Simulation summary

Formula & Space group & System & Method & Result \\
\hline
orthorhombic Sn$_2$Si & Imma, orthorhombic & Al dopant on a Sn site (AlSn) (next to 4 Sn), 1 in 20 & MS2 & near-Fermi-level density of states (DOS, window half-width ≈ 0.4 eV) 0.129 states/eV per atom \\
monoclinic Zr$_2$Ta$_5$C$_7$ & C2/m, monoclinic & - & GGA-PBE & near-Fermi-level density of states (DOS, window half-width ≈ 0.4 eV) 0.287 states/eV per atom \\
orthorhombic Au$_3$Cu & Cmmm, orthorhombic & Pt dopant on a Cu site (PtCu), 12.5% Pt & GGA-PBEsol & near-Fermi-level density of states (DOS, window half-width ≈ 0.4 eV) 0.291 states/eV per atom \\
orthorhombic TaTi$_3$Si$_4$ & Pmmm, orthorhombic & neutral H interstitial (H$_\text{i}$), 32-atom cell & GGA-PBEsol & near-Fermi-level density of states (DOS, window half-width ≈ 0.4 eV) 0.558 states/eV per atom \\
TeSe7 & Pm-3m & - & GGA-PBE & near-Fermi-level density of states (DOS, window half-width ≈ 0.4 eV) 0.524 states/eV per atom \\
orthorhombic Hf$_2$Zr$_3$C$_2$N$_3$ & Immm, orthorhombic & - & GGA-PBEsol & near-Fermi-level density of states (DOS, window half-width ≈ 0.4 eV) 0.248 states/eV per atom \\
L21 LaCu$_2$In & - & - & GGA-PBEsol & near-Fermi-level density of states (DOS, window half-width ≈ 0.4 eV) 0.421 states/eV per atom \\
hexagonal ordered Sn$_{0.25}$Ge$_{0.75}$ & P6$_3$mc, hexagonal & Ga dopant on a Ge site (GaGe) (next to 3 Ge and 1 Sn), 4.17% Ga & WC & near-Fermi-level density of states (DOS, window half-width ≈ 0.4 eV) 0.132 states/eV per atom \\
orthorhombic Si$_2$CGe & Pmn2$_1$, orthorhombic & Al dopant on a Si site (AlSi) (3-fold site), 6.25% Al & DFT-LDA & near-Fermi-level density of states (DOS, window half-width ≈ 0.4 eV) 0.107 states/eV per atom \\
tetragonal LiFeAs & P4/nmm, tetragonal & Zn dopant on a Li site (ZnLi), 25% Zn & GGA-PBEsol & near-Fermi-level density of states (DOS, window half-width ≈ 0.4 eV) 0.604 states/eV per atom; total spin magnetic moment of the cell 0.001 μ_B; maximum site-projected spin moment 0.000 μ_B \\
orthorhombic PtNiSi$_2$ & Pmn2$_1$, orthorhombic & - & r2SCAN meta-GGA & near-Fermi-level density of states (DOS, window half-width ≈ 0.4 eV) 0.276 states/eV per atom \\
epsilon-TaN & P$\bar{6}$2m, hexagonal & neutral Ta vacancy (VTa) (6-fold site), 36-atom cell & GGA-PBEsol & near-Fermi-level density of states (DOS, window half-width ≈ 0.4 eV) 0.196 states/eV per atom \\